Calculated properties

Formula, System, Method, Remark, Result
"amorphous SiOCN (hydrogen content 11 at.%, cell composition Si₄₀O₄₀N₁₈C₁₀H₁₄)", "reaction Si-C + H2 → Si-H + H-C of one molecule with one Si-C bond, at one 1.99 Å bond picked for a low transition state, with the attacked Si bonded to 2 O, 1 N and 1 C, and the leaving C to 4 Si at angles of 101°, 109° and 119° to the bond", PBE0-D3(BJ) on r2SCAN+rVV10 geometries, the same calculation in r2SCAN+rVV10 missed its lab check on reaction energies; the glass is a bond-switching model, product-state energy with the free molecule plus empty glass as the zero of energy (negative = more stable) -0.33 eV
reaction Mo(C6H6)(CO)3* → Mo(cyclo[CCHCHCHCHCH])(CO)3* + H* on Mo(110) precovered with 11.4 O per nm², 1.75 nm² cell, rev-vdW-DF2, "this method puts whole depositions too far uphill; the layer rearranges into a higher form than its reference, and a lower one may exist; the layer has a lower arrangement that the search missed", ΔE of reaction with adsorbates at infinite separation 0.76 eV
splitting of SiH₃SiH₂SiH₂* into SiH₂SiH₂* and SiH₃* on the CoSi₂(111) surface with silicon as the outermost layer, -, RPBE//rev-vdW-DF2, not checked against measurements; a pose with a barely broken bond is lower; a bond is so stretched that an adsorbate may be little more than its pieces, ΔE of reaction with adsorbates at infinite separation -1.16 eV
amorphous silicon oxycarbide with 9% C and no H (modelled as Si42C10O64), "reaction Si-C + NH3 → Si-NH2 + H-C of one molecule with one Si-C bond, at one 1.89 Å bond picked as typical, with the attacked Si bonded to 2 O and 2 C, and the leaving C to 4 Si at angles of 84°, 103° and 112° to the bond", rev-vdW-DF2 on r2SCAN+rVV10 geometries, the same calculation in r2SCAN+rVV10 missed its lab check on reaction energies; the glass is a bond-switching model; other bonds change too, product-state energy with the free molecule plus empty glass as the zero of energy (negative = more stable) 1.00 eV
the reaction Co(CH3CH(CH2)NC(CH3)NCH(CH3)CH3)* → Co* + CH3CH(CH2)NC(CH3)NCH(CH3)CH3* on Al/Co-terminated CoAl(110), -, rev-vdW-DF2, this method puts whole depositions too far uphill; the program warned about an electronic state, ΔE of reaction with adsorbates at infinite separation -0.40 eV
elementary step cyclo[CCHCHCHCHCH]* + O* -> cyclo[CCCHCHCHCH]* + OH* on the Ir(111) surface, -, optB88-vdW//rev-vdW-DF2, not checked against measurements, ΔE of reaction with adsorbates at infinite separation 0.35 eV
Si(111) surface with each topmost Si atom bonded to one H atom, "etch step (*Si)GeHCl2 → *SiH + GeCl2(g) (GeCl2 leaving), 1.15 nm² cell", RPBE//r2SCAN+rVV10, r2SCAN+rVV10 missed its lab check on desorption, reaction energy E_rxn with the separated products as the final state 0.06 eV; energy required to desorb the volatile reaction product -0.09 eV
amorphous SiO2 with 4.1 OH per nm², "reaction MeSH → SMe* + H* (by S-H scission, opening one of the surface's Si-O bonds; MeSH = methanethiol), 1.45 nm² cell", rev-vdW-DF2//r2SCAN+rVV10, not checked against measurements; one patch of a glass that a learned potential made; the slab has a lower form, "reaction energy with the products still adsorbed, referenced to the separated reactants 0.16 eV"
bare Ru(0001), "reaction Hf(NMe2)4 → Hf(NMe2)3* + NMe2* (Hf(NMe2)4 = tetrakis(dimethylamido)hafnium) at a full inhibitor layer of trimethylamine (bound by NMe3 → C3H8N* + ½ H2; 3.2 per nm²), less one molecule per cell,, 1.57 nm² cell", rev-vdW-DF2//r2SCAN+rVV10, "not checked against measurements; the inhibitors move aside, over an unknown barrier", "reaction energy with the products still adsorbed, referenced to the separated reactants -0.24 eV"
bond-breaking step that turns adsorbed CH₃I into adsorbed CH₃ plus iodine adatom on Co/Si-terminated CoSi(100), -, rev-vdW-DF2, not checked against measurements, ΔE of reaction with adsorbates at infinite separation -1.04 eV
"TiN(111) terminated by a full O overlayer where the next N plane would sit, with one H per three O", "reaction OH* + BuSH → SBu* + H2O (BuSH = butanethiol), 0.93 nm² cell", RPBE//r2SCAN+rVV10, not checked against measurements; the gaseous product is hardly bound there, "reaction energy with the products still adsorbed, referenced to the separated reactants 0.96 eV"
Ge(111) surface with each topmost Ge atom bonded to one H atom, "etch step F2(g) → F (on the site's neighbour Ge and a further Ge) + F (on the site's own Ge), with the surface's Ge-Ge parted (the first reaction of F2 near the Ge-Ge back bond of (*Ge)3GeF), 1.25 nm² cell", rev-vdW-DF2//r2SCAN+rVV10, not checked against measurements, E(product) − E(separated reactants) -4.48 eV